DFT results

- wurtzite ZnTe: r2SCAN meta-GGA (remark: signs depend on the cell's orientation) second-order non-linear optical coefficient d33 59.9 pm/V, second-order non-linear optical coefficient d31 -21.0 pm/V
- orthorhombic FeIn2TeO8 (Cmmm, #65), at T = 300 K: r²SCAN+U phonon frequency at which cumulative κ_lat reaches 50% of the total 90 1/cm, phonon frequency at which cumulative κ_lat reaches 90% of the total 207 1/cm
- orthorhombic CuZnSnO4 (Imma, #74), at T = 600 K: r2SCAN meta-GGA lattice thermal conductivity (κl) along [100] 8.7 W m-1 K-1, phonon thermal conductivity along b 10 W m-1 K-1, lattice thermal conductivity along the c axis 6.6 W m-1 K-1
- monoclinic MgZnSe2 (Cm, #8): r²SCAN+rVV10 and r²SCAN (remark: signs depend on the cell's orientation) piezoelectric tensor component e11 0.17 C m⁻², piezoelectric tensor component e12 -0.05 C m⁻², piezoelectric tensor component e13 -0.11 C m⁻², piezoelectric tensor component e15 0.07 C m⁻², piezoelectric tensor component e24 -0.17 C m⁻², piezoelectric tensor component e26 -0.07 C m⁻²
- tetragonal NbOBr3 (P-421m, #113), at T = 300 K: r²SCAN+rVV10 lattice thermal conductivity (κl) along [100] 0.44 W m-1 K-1, phonon thermal conductivity along b 0.44 W m-1 K-1, lattice thermal conductivity along the c axis 5.5 W m-1 K-1
- monoclinic Cu2ZnSnSe3S (Cm, #8), conduction electrons: HSE06 + spin-orbit coupling 300 K Seebeck coefficient when doped to 1e+18 carriers per cubic centimeter -216 μV/K, 300 K Seebeck coefficient when doped to 1e+19 carriers per cubic centimeter -77 μV/K, 300 K Seebeck coefficient when doped to 1e+20 carriers per cubic centimeter -48 μV/K
- C49 HfSi2 (Cmcm, #63): r2SCAN meta-GGA mean linear expansion coefficient α at 100 K 4.4 ×10⁻⁶ K⁻¹, mean linear expansion coefficient α at 200 K 7.5 ×10⁻⁶ K⁻¹, mean linear expansion coefficient α at room temperature 8.7 ×10⁻⁶ K⁻¹, mean linear expansion coefficient α at 400 K 9.2 ×10⁻⁶ K⁻¹, mean linear expansion coefficient α at 500 K 9.4 ×10⁻⁶ K⁻¹, mean linear expansion coefficient α at 700 K 9.7 ×10⁻⁶ K⁻¹; vs experimental value: linear thermal expansion coefficient = 8.6 10⁻⁶/K (298 K)
- double perovskite Sr2LuBiO6: r2SCAN meta-GGA (remark: without LO-TO splitting) highest phonon wavenumber at q = 0 (without LO–TO splitting) 668 1/cm